{"compound": "Au₃Al", "space_group": "R3̄m, no. 166", "method": "GGA-PBEsol", "remark": "doubtful", "mean magnitude of the group velocity on the Fermi surface [10⁵ m/s]": 7.026}
{"compound": "LaIr₂Al₂", "space_group": "I4/mmm, no. 139", "system": "on the lattice of LaIr2Ga2", "method": "vdW-DF", "calculated bandgap energy [eV]": 0.00}
{"compound": "SrAg₂Si₂", "space_group": "I4/mmm, no. 139", "method": "GGA-PBEsol", "N(E) within ~0.2 eV of EF [states/eV per atom]": 0.296, "directionally averaged bare plasma frequency [eV]": 5.354, "intraband plasma energy for polarisation parallel to the basal plane [eV]": 5.045, "intraband plasma frequency ωp (E ∥ c) [eV]": 5.925, "directionally averaged resistivity–mean free path product [10⁻¹⁶ Ω m²]": 15.15, "ρ0λ within the basal plane [10⁻¹⁶ Ω m²]": 16.89}
{"compound": "Mg₄PdIn", "space_group": "I422, no. 97", "method": "PET-OMat-S (machine-learned potential)", "volume [Å^3/atom]": 21.4}
{"compound": "Ti₂RhC", "space_group": "P6₃/mmc, no. 194", "method": "GGA-PBEsol", "formation energy per atom [eV per atom]": -0.78}
{"compound": "Ba3HfTiSnO9", "space_group": "P3m1", "method": "HSE", "calculated bandgap energy [eV]": 4.57}
{"compound": "CaMg5Se6", "space_group": "Cm", "method": "MACE-MPA-0 (machine-learned potential)", "bulk modulus K [GPa]": 46}
{"compound": "TiPdCu₂", "space_group": "Pmmn, no. 59", "method": "MACE-MPA-0 (machine-learned potential)", "bulk modulus K [GPa]": 152}
{"compound": "Sb₄O₇", "space_group": "P1̄, no. 2", "method": "HSE", "volume [Å^3/atom]": 15.1}
{"compound": "MgSn₅Te₆", "space_group": "C2/m, no. 12", "method": "GGA-PBEsol", "bulk modulus K [GPa]": 47}
{"compound": "LaNiCu₂", "space_group": "R3m, no. 160", "method": "HSE12s", "calculated bandgap energy [eV]": 0.00}
{"compound": "ZnBeSe₂", "space_group": "I4̄2d, no. 122", "method": "GGA-PBEsol", "maximum zone-centre phonon frequency ω_max of the modelled cell [1/cm]": 524.2}